BaSr3F8 (Pm-3m, no. 221), Li on the Sr site / r2SCAN with HSE06 band edges / number of unpaired electrons in the +1 charge state 0.00 / number of unpaired electrons in the 0 charge state 1 / number of unpaired electrons in the -1 charge state 0.00
InRu2O6(0001) surface (P-3m1, no. 164), In termination above 3 O / r²SCAN / surface energy σ 0.80 J/m^2
ZrRhP (Pnma, no. 62) / r²SCAN / calculated VBM–CBM gap 0.00 eV
alpha-PbO2-type tin dioxide, Al on the Sn site / r2SCAN with HSE06 band edges (remark: further charges may be stable) / ε(-/0) − Ev 1.47 eV / Ec − ε(-/0) 1.66 eV
Ca3La3(BO3)5 (P6_3mc, no. 186), neutral Ca-site vacancy, Ca-rich regime / r²SCAN / defect formation enthalpy ΔHf 9.79 eV
tetragonal strontium titanate, migration of the Ru interstitial, net charge +4, unpaired electrons: 2 / r²SCAN (remark: The search reached its limit of time before it had tried every likely hop, so a lower path is likelier than usual; The test that the top is a first-order saddle didn't settle; this method missed its lab check) / E_mig for diffusion in three dimensions 0.53 eV
In0.889Al0.111As (F-43m), random alloy / HSE / calculated VBM–CBM gap 0.67 eV
bixbyite yttrium oxide, migration of the H interstitial, singly positive / r²SCAN / barrier to long-range migration in three dimensions 0.93 eV
Be4Te3Se (P-4m2, no. 115), Se-site vacancy / r2SCAN with HSE06 band edges / zero-phonon transition energy for hole capture by the q = +1 defect 1.36 eV / Franck-Condon shift dFC for capture of a hole by a center of charge +1 0.48 eV / average phonon energy for hole capture in charge state +1 38 meV / lower bound to the Huang-Rhys S factor for hole capture at a centre in charge state +1 12.8 / classical hole capture barrier (q = +1) 0.39 eV / peak photon energy emitted if hole capture by the +1 charge state is radiative 0.87 eV
Ca6MnN5(10-12) surface (P6_3/mcm, no. 193), Ca termination above N / r²SCAN / on-site magnetic moment μ of the outermost Mn atoms 1.65 Bohr magnetons
scandium tantalate (Pnc2, no. 30), Sc on the Ta site / HSE / ε(+/2+) − Ev 0.65 eV / Ec − ε(+/2+) 4.59 eV / ε(2-/-) − Ev 1.36 eV / Ec − ε(2-/-) 3.88 eV
benzene chromium tricarbonyl (P2_1/m, no. 11), Cl on the O site, Wyck. 4f, x/a = 0.43, y/b = 0.06, z/c = 0.28 / HSE / ε(0/+) − Ev 1.76 eV / Ec − ε(0/+) 2.41 eV / ε(-/0) − Ev 3.64 eV / Ec − ε(-/0) 0.53 eV
Ba6Os2ON6(01-12) surface (R-3, no. 148), half a plane of Ba termination above O / r²SCAN / E_vac − EF 2.47 eV
MnAl2(131) surface (Cmcm, no. 63), MnAl2 termination above MnAl2 / r²SCAN / mean tensile surface stress (τ11 + τ22)/2 1.6 N/m
CaB4S7 (Pmn2_1, no. 31), Cl on the S site, site multiplicity 4, Wyckoff letter b, coordinates 0.12, 0.33, 0.47 / r2SCAN with HSE06 band edges / PL FWHM (300 K, hole capture, initial charge 0) 0.62 eV
BaGeTeO6 (P312), Te vacancy, in the growth that favours it most / r2SCAN with HSE06 band edges / formation energy in the -3 charge state with the Fermi level at the valence band maximum 19.41 eV / formation energy in the -4 charge state with the Fermi level at the valence band maximum 23.89 eV / formation energy in the -5 charge state with the Fermi level at the valence band maximum 29.52 eV / formation energy in the -6 charge state with the Fermi level at the valence band maximum 34.85 eV